{"formula": "amorphous InGaZnO4", "case": "O atom (neighbours Ga at 1.87 Å (which has 3 O), Zn at 1.98 Å (4 O), Zn at 2.01 Å (4 O), Zn at 2.11 Å (6 O); 2.68 Å from the defect) at an O vacancy (charge +1; the missing O was bonded to 1 In, 1 Ga and 1 Zn; nearest metals Ga at 1.7 Å, Zn at 2.1 Å, In at 2.2 Å, Zn at 2.8 Å and Zn at 3.0 Å)", "xc": "LAK on r2SCAN geometries", "remark": "a learned potential made the glass; this form is never the stable one in HSE06", "integrated s spin density within the atom's PAW sphere [electrons]": 0.004, "spin-up minus spin-down p occupancy of the atom's PAW sphere [electrons]": 0.051}
{"formula": "alpha-Al2O3", "sg": "R-3c", "case": "vacancy of Al next to interstitial H, in its lowest form at each charge", "xc": "DD-r2SCAN", "remark": "not checked against measurements", "ΔV_rel (q = -1, E_F = E_V) [Å^3]": 3.6, "charge-state -1 relaxation volume, Fermi level pinned to the conduction band edge [Å^3]": -4.5}
{"formula": "first saddle point along the Si–O bond-breaking path for Si(OH)₃-OSiF₃ (SiO₂ cluster model) + F⁻ in water", "case": "3 further explicit waters, etchant at 1 mol/L, associative path; at this point: Si-F forms", "xc": "B3LYP-D4/C-PCM", "length of the Si–O bond to the leaving group [Å]": 1.685, "unsigned wavenumber of the imaginary mode [cm⁻¹]": 140, "length of the partially formed Si-F bond [Å]": 2.356, "∠(forming bond, bond to LG) [deg]": 174}
{"formula": "(2×1) reconstruction of clean Si(001)", "case": "gain peak (mostly the scissor of BH2 bonded to two Ge) in the infrared difference spectrum (after less before, reacting groups only, field normal to the surface, 20 cm-1 line width) of the step BH3(g) → BH2* + H* (at the two atoms of one dimer (bare Ge and bare Ge)), cell area 2.4 nm²", "xc": "r2SCAN+rVV10", "remark": "not checked against measurements; this method's intensities are noisy on Si and Ge, and weak ones by twofold or more; the product may have lower forms", "IR intensity increase ΔI per cell, as one line of the same peak height [km/mol]": 8.5}